compound & symmetry & theory & calculated optical absorption onset relative to E$_g$ [eV] & threshold energy for direct absorption of 10 per micrometer [eV] & direct absorption coefficient at 589 nm [per μm] & ideal PCE at 0.5 μm absorber thickness (direct transitions only) [%] \\
\hline
Rb2Ge2Se5 & C2/c & r2SCAN+rVV10 shifted to the HSE06 gap & 0.19 & 3.05 & 0.00 & 7.3 \\
triclinic Bi4 P6 Se18 & #2 & r2SCAN+rVV10 shifted to the HSE06 gap & 0.19 & 2.55 & 0.00 & 16.5 \\